DFT results

Q: What does PBEsol give for Ba2SrWO6 in R-3 (remark: doubtful)?
A: The hole eff. mass (directional harmonic avg.) is 2.717 mₑ.

Q: What does PBEsol give for Al3P2As in P3m1?
A: The hole eff. mass (directional harmonic avg.) is 0.308 mₑ, the Hill shear modulus is 43.61 GPa, the Young's modulus (Voigt–Reuss–Hill average) is 111.1 GPa, the c11 is 148.6 GPa and the c12 is 52.98 GPa.

Task: estimate the WC result for half-Heusler TaFeSb (-1% isotropic strain within the (001) plane).
Answer: hole eff. mass (directional harmonic avg.) 0.952 mₑ, E_strained − E_unstrained 4.520 meV per atom and avg. in-plane stress (+ = tension) -4.074 GPa

Task: estimate the PBEsol result for Hf3TiO8 in P-4m2 (remark: doubtful).
Answer: hole eff. mass (directional harmonic avg.) 1.143 mₑ

Task: estimate the WC result for HfWO5 (hafnium tungsten oxide) in Cc (remark: doubtful).
Answer: hole eff. mass (directional harmonic avg.) 3.563 mₑ

Q: What does PW91 give for K2PtC2 (potassium platinum carbide) in P-3m1 (remark: doubtful)?
A: The hole eff. mass (directional harmonic avg.) is 0.497 mₑ.

Task: estimate the revPBE+D3(BJ) result for Ga2Al3As5 (gallium aluminum arsenide) in I-4m2 (-1.6% isotropic strain within the (001) plane).
Answer: hole eff. mass (directional harmonic avg.) 0.197 mₑ, E_strained − E_unstrained 4.235 meV per atom and avg. in-plane stress (+ = tension) -1.934 GPa

Q: What does RPBE give for NbVO5 (niobium vanadium oxide) in Cm (-3.6% isotropic strain within the (001) plane) (remark: doubtful)?
A: The hole eff. mass (directional harmonic avg.) is 2.001 mₑ.

Q: What does r2SCAN+D3(BJ) give for ZrBr4 (zirconium tetrabromide) in P2/c (keeping the ZrCl4 lattice)?
A: The hole eff. mass (directional harmonic avg.) is 0.747 mₑ.

Q: What does PBEsol give for HfTiS4 (hafnium titanium sulfide) in P-4m2 (remark: doubtful: the gap is so narrow that the bands may be inverted)?
A: The hole eff. mass (directional harmonic avg.) is 0.232 mₑ.

Task: estimate the PBEsol result for MgZn5O6 (magnesium zinc oxide) in P3m1 (+2% isotropic strain within the (0001) plane).
Answer: hole eff. mass (directional harmonic avg.) 0.571 mₑ, E_strained − E_unstrained 5.933 meV per atom and avg. in-plane stress (+ = tension) 4.039 GPa

Q: What does WC give for Zn2CdGa2GeO8 in Cm (-1.5% uniaxial strain along [010], other dimensions held) (remark: doubtful)?
A: The hole eff. mass (directional harmonic avg.) is 2.279 mₑ.

Task: estimate the r²SCAN result for Sr2H3I in P-3m1 (uniaxial [1-100] strain of -1%).
Answer: hole eff. mass (directional harmonic avg.) 0.373 mₑ

Q: What does PBE give for BiMn2VO7 (bismuth manganese vanadium oxide) in Cm (under biaxial strain of +2% in the (001) plane, other dimensions fixed) (remark: doubtful)?
A: The hole eff. mass (directional harmonic avg.) is 1.488 mₑ.

Task: estimate the PBEsol result for Sc2InAlN4 (scandium indium aluminum nitride) in R3m.
Answer: hole eff. mass (directional harmonic avg.) 0.604 mₑ

Q: What does PBEsol give for GeSi5N8 in Pm (sheared by +4.5% between the [010] and [001] axes)?
A: The hole eff. mass (directional harmonic avg.) is 1.056 mₑ, the E_strained − E_unstrained is 6.065 meV per atom and the σ_shear is 3.997 GPa.

Task: estimate the PBE result for SrAg4SnO4 (strontium silver tin oxide) in C2.
Answer: hole eff. mass (directional harmonic avg.) 1.674 mₑ

Task: estimate the r²SCAN result for phosgenite-type Pb2CO3Br2 (P = 2.5 GPa).
Answer: hole eff. mass (directional harmonic avg.) 0.780 mₑ

Task: estimate the rSCAN result for an atomically thin sheet of InSe (indium monoselenide) (isotropic in-plane strain of +1.2%) (remark: doubtful).
Answer: hole eff. mass (directional harmonic avg.) 3.055 mₑ

Q: What does PBE give for SnSi11 (tin silicide) in Cm?
A: The hole eff. mass (directional harmonic avg.) is 0.213 mₑ.

Task: estimate the PBEsol result for BaPbZr2O6 (barium lead zirconium oxide) in Cm (-1.5% isotropic strain within the (100) plane) (remark: doubtful).
Answer: hole eff. mass (directional harmonic avg.) 1.616 mₑ

Q: What does PBE+D3(BJ) give for Zn5Se3Te2 in Imm2 (-1% uniaxial strain along [001])?
A: The hole eff. mass (directional harmonic avg.) is 0.401 mₑ, the E_strained − E_unstrained is -0.605 meV per atom and the uniaxial stress σ (positive in tension) is -0.470 GPa.

Task: estimate the vdW-DF2 result for SnSeS in P3m1 (remark: doubtful: the gap is so narrow that the bands may be inverted).
Answer: hole eff. mass (directional harmonic avg.) 1.042 mₑ

Q: What does PBE give for NaScZr2O6 in I-42m?
A: The hole eff. mass (directional harmonic avg.) is 1.305 mₑ.

Task: estimate the PBE result for Mg4Cd4S5Se3 in R3m.
Answer: hole eff. mass (directional harmonic avg.) 0.449 mₑ

Q: What does PBE+D3(BJ) give for MgCl2 (magnesium chloride) in Ibam?
A: The hole eff. mass (directional harmonic avg.) is 1.230 mₑ.

Q: What does PBE give for Ga4PAs3 in I-42m (-4.5% biaxial strain in the (001) plane)?
A: The hole eff. mass (directional harmonic avg.) is 0.104 mₑ, the E_strained − E_unstrained is 36.95 meV per atom and the avg. in-plane stress (+ = tension) is -5.974 GPa.

Task: estimate the PBEsol result for Pb2HfTiO6 (lead hafnium titanium oxide) in P4/mmm.
Answer: hole eff. mass (directional harmonic avg.) 0.426 mₑ

Task: estimate the r²SCAN result for InSc2BN4 in Cm (-0.75% isotropic strain within the (010) plane).
Answer: hole eff. mass (directional harmonic avg.) 1.229 mₑ

Q: What does PBEsol give for wolframite nickel tungstate (-3.6% strain along [001], no Poisson relaxation) (remark: doubtful: the gap is so narrow that the bands may be inverted)?
A: The hole eff. mass (directional harmonic avg.) is 0.940 mₑ.

Task: estimate the GLLB-SC result for Na2VNbO6 (sodium vanadium niobium oxide) in Fm-3m (remark: doubtful).
Answer: hole eff. mass (directional harmonic avg.) 1.621 mₑ

Task: estimate the SCAN result for Zr3TiO6Se2 in Pm (P = 3 GPa) (remark: doubtful).
Answer: hole eff. mass (directional harmonic avg.) 0.607 mₑ